DFT results

compound; symmetry; case; theory; remark; result
MgHg2ZnSeTe3; Cm; -; PET-OMat-S (machine-learned potential); -; bulk modulus 37 GPa
Al2GaB6; R-3m; -; PET-OMat-S (machine-learned potential); -; volume 8.9 Å³/atom
ordered Ba0.5Sr0.5CaSn; Pmn2_1; -; r2SCAN meta-GGA; -; lowest optical phonon at the zone centre (negative if imaginary) 58.46 cm⁻¹
BaPbWO6; P312; -; DFT (PBEsol); -; bulk modulus 77 GPa
KAgTl2O2; Cm; -; r²SCAN+D3(BJ)-ATM; -; mean electron effective mass 0.38 m_e
BaHOBr; P6_3mc; on the lattice of SrHOBr; r2SCAN meta-GGA; without LO-TO splitting; highest zone-center phonon frequency 3773 cm-1
AuLi; Pmma; -; HSE12; -; "density of states within about 0.4 eV of the Fermi level 0.183 states/eV per atom; highest zone-centre vibration of the computed cell 345.1 cm⁻¹"
Sr5CaAs4P2; Amm2; -; HISS+SOC; -; volume 29.1 Å³/atom
Bi6WO12; R-3; -; r²SCAN+D3(BJ); -; hole mass (harmonic mean over directions) 1.054 m_e
BaTa2S6; P-31m; -; DFT (PBEsol); -; formation energy -1.20 eV/atom
CaFeMnGe2; I-4m2; -; LAK; doubtful: it includes the strain energy of another functional's geometry; formation energy -0.23 eV/atom
WCu; P-1; -; HSE12s; -; density of states within about 0.4 eV of the Fermi level 0.480 states/eV per atom
ScCu2Au2Sn; Imm2; -; r²SCAN+SOC; -; volume 17.1 Å³/atom
FeRh3Al2; P4/mmm; -1.5% uniaxial strain along [100]; DFT-LDA; -; net magnetic moment 0.66 μB/atom
Cu3In2; C2/m; -; PET-OMAD-S (machine-learned potential); doubtful: it relaxed to a cell whose proportions differ from the given one's by over 8%; lowest optical phonon at the zone centre (negative if imaginary) 98.57 cm⁻¹
MoGaN2; P3m1; -; DFT (PBEsol); -; "density of states within about 0.2 eV of the Fermi level 0.560 states/eV per atom; mean Fermi velocity 3.128 10⁵ m/s; shear modulus (Hill average) 75.17 GPa; Young's modulus (Hill average) 202.4 GPa; elastic constant C11 292.8 GPa; elastic constant C12 158.6 GPa"